Simulation summary

| formula | system | theory | remark | result |
|---|---|---|---|---|
| gas-phase addition pathway from OsO4 + H2 to OsO2(OH)2 | - | r²SCAN-D4//ωB97X-D3(BJ) | not checked against measurements | enthalpy of activation at 298 K (singlet pathway, from separated reactants) 92.1 kJ/mol |
| gas-phase reaction AlH2(iPr) → AlH + C3H8 | - | ωB97M-V//PBE0-D3(BJ) | not checked against measurements | ΔH‡ (298 K), one step 240.3 kJ/mol; one-step activation free energy at 298 K and 1 bar 245 kJ/mol; one-step activation free energy at 500 K and 1 bar 248 kJ/mol; one-step activation free energy at 700 K and 1 bar 250 kJ/mol |
| gas-phase abstraction Ru(dmbd)(CO)3 + H → Ru(CH3C(CH2)C(CH2)CH2)(CO)3 + H2 | dmbd: 2,3-dimethylbutadiene | PW6B95-D3(BJ)//ωB97X-D3(BJ) | the same calculation in ωB97M-V missed its lab check on activation energies | activation enthalpy at 298 K relative to the separated reactants on the doublet surface 22.6 kJ/mol |
| the gas-phase insertion SiH2Cl2 + SiF2 → SiHCl2SiHF2 | - | ωB97M-V//ωB97X-D3(BJ) | this method missed its lab check on activation energies | enthalpy of activation at 298 K (singlet pathway, from separated reactants) 119.4 kJ/mol |
| the gas-phase abstraction In(CH3)3 + Cl → In(CH2)(CH3)2 + HCl | - | PW6B95-D3(BJ)//ωB97X-D3(BJ) | the same calculation in ωB97M-V missed its lab check on activation energies; the saddle lies below the separated products | activation enthalpy at 298 K relative to the separated reactants on the doublet surface -33.2 kJ/mol |
| gas-phase reaction Zr(NMe2)3(O2CH) → ZrH(NMe2)3 + CO2 | - | ωB97M(2)//PBE0-D3(BJ) | not checked against measurements; the saddle lies below the separated products | ΔH‡ (298 K), one step 181.1 kJ/mol |
| gas-phase reaction GeH3(NHtBu) → GeH2 + tBuNH2 | - | ωB97M-V//PBE0-D3(BJ) | not checked against measurements | ΔH‡ (298 K), one step 227.2 kJ/mol; one-step activation free energy at 298 K and 1 bar 227 kJ/mol; one-step activation free energy at 500 K and 1 bar 226 kJ/mol; one-step activation free energy at 700 K and 1 bar 226 kJ/mol |
| gas-phase reaction Al(CH3CH(CH3)O)(CH3)2 + SiF(OH)(OSiH3)2 → Al(OSiF(OSiH3)2)(CH3CH(CH3)O)(CH3) + CH4 | second reactant: a molecular model of a silanol beside a fluoride; surface modeled: silica | PW6B95-D3(BJ)//ωB97X-D3(BJ) | not checked against measurements | enthalpy of activation at 298 K (singlet pathway, from separated reactants) -46.0 kJ/mol |
| gas-phase reaction GaCp + H2O → Ga(OH) + CpH | - | PBE0-D3(BJ) | not checked against measurements; the barrier from the reactants' complex may be much higher | one-step enthalpic barrier at 298 K, measured from the isolated reactants 61.1 kJ/mol; entropy of the transition state relative to the separated reactants at 298 K and 1 bar, single step -130 J/(mol K) |
| gas-phase reaction SiMe2(NMe2)2 → SiHMe2(NMe2) + MeN=CH2 | - | CCSD(T)//PBE0-D3(BJ) | not checked against measurements | ΔH‡ (298 K), one step 329.4 kJ/mol |
| gas-phase reaction GeCl4 + NH3 → GeCl3(NH2) + HCl | - | ωB97M-V//PBE0-D3(BJ) in PySCF | not checked against measurements; the barrier from the reactants' complex may be much higher | one-step enthalpic barrier at 298 K, measured from the isolated reactants 66.4 kJ/mol |
| gas-phase reaction Mo(CH2CHCH2)4 → Mo(CH2CHCH2)2(CH2CHCH) + CH3CHCH2 | - | PBE0-D3(BJ) | the same calculation in ωB97M-V missed its lab check on main-group barriers | enthalpy of activation at 298 K for a single step 223.4 kJ/mol; ΔS‡(298 K, 1 bar), single step 15 J/(mol K) |
| gas-phase reaction Ge(NMe2)4 + NH3 → Ge(NH2)(NMe2)3 + HNMe2 | - | r²SCAN-D4//PBE0-D3(BJ) | not checked against measurements; the barrier from the reactants' complex may be much higher | one-step enthalpic barrier at 298 K, measured from the isolated reactants 105.7 kJ/mol |
| gas-phase abstraction Ir(acac)(CO)2 + Cl → Ir(CH3C(O)CHC(CH2)O)(CO)2 + HCl | acac: acetylacetonate | PBE0-D3(BJ)//ωB97X-D3(BJ) | the same calculation in ωB97M-V missed its lab check on activation energies | activation enthalpy at 298 K relative to the separated reactants on the doublet surface -31.2 kJ/mol |
| gas-phase reaction SnEt4 → SnHEt3 + C2H4 | - | PBE0-D3(BJ) | not checked against measurements | ΔH‡ (298 K), one step 304.6 kJ/mol; one-step activation entropy at 298 K and 1 bar -2 J/(mol K) |
| silyl-transfer reaction NbF5 + SiH2Cl2 → Nb(SiHCl2)F4 + HF in the gas phase | - | r²SCAN-D4//ωB97X-D3(BJ) | not checked against measurements; the saddle lies below the separated products | enthalpy of activation at 298 K (singlet pathway, from separated reactants) 150.0 kJ/mol |
| gas-phase reaction InH2(iBu) → InH3 + Me2C=CH2 | - | ωB97M(2)//PBE0-D3(BJ) | not checked against measurements | ΔH‡ (298 K), one step 125.9 kJ/mol |
| gas-phase reaction Ir(dmap)3 + H2O → Ir(OH)(dmap)2 + Hdmap | dmap: 1-dimethylamino-2-propoxo | ωB97M(2)//PBE0-D3(BJ) | not checked against measurements; the saddle lies below the separated products; the barrier from the reactants' complex may be much higher | one-step enthalpic barrier at 298 K, measured from the isolated reactants 14.4 kJ/mol |
| gas-phase reaction Pt(MeCp)Me3 + H2O → PtMe3(OH) + MeCpH | - | CCSD(T)//PBE0-D3(BJ) | not checked against measurements; the saddle lies below the separated products; the barrier from the reactants' complex may be much higher | one-step enthalpic barrier at 298 K, measured from the isolated reactants 101.1 kJ/mol |
| the gas-phase reaction GaCl2(NiPr2) → GaHCl2 + iPrN=CMe2 | - | ωB97M-V//PBE0-D3(BJ) | not checked against measurements | ΔH‡ (298 K), one step 145.8 kJ/mol; one-step activation free energy at 298 K and 1 bar 148 kJ/mol; one-step activation free energy at 500 K and 1 bar 148 kJ/mol; one-step activation free energy at 700 K and 1 bar 148 kJ/mol |
| the gas-phase reaction SiH3Cl + HF → SiH3F + HCl | - | PBE0-D3(BJ) | not checked against measurements; the barrier from the reactants' complex may be much higher | one-step enthalpic barrier at 298 K, measured from the isolated reactants 99.0 kJ/mol; entropy of the transition state relative to the separated reactants at 298 K and 1 bar, single step -124 J/(mol K) |
| gas-phase reaction ZnEt2 + HF → ZnEtF + C2H6 | - | r²SCAN-D4//PBE0-D3(BJ) | not checked against measurements; the barrier from the reactants' complex may be much higher | one-step enthalpic barrier at 298 K, measured from the isolated reactants 13.1 kJ/mol |
| gas-phase reaction TiCp2Me2 + HF → TiCp2MeF + CH4 | - | ωB97M-V//PBE0-D3(BJ) | not checked against measurements; the barrier from the reactants' complex may be much higher | one-step enthalpic barrier at 298 K, measured from the isolated reactants 32.7 kJ/mol; one-step free-energy barrier at T = 298 K and p = 1 bar, measured from the isolated reactants 76 kJ/mol; one-step free-energy barrier at T = 500 K and p = 1 bar, measured from the isolated reactants 106 kJ/mol; one-step free-energy barrier at T = 700 K and p = 1 bar, measured from the isolated reactants 137 kJ/mol |
| gas-phase abstraction pathway from AlH(CH3)2 + NH2 to Al(CH3)2 + NH3 | - | r²SCAN-D4//ωB97X-D3(BJ) | the same calculation in ωB97M-V missed its lab check on activation energies; the saddle lies below the separated products | activation enthalpy at 298 K relative to the separated reactants on the doublet surface -116.3 kJ/mol |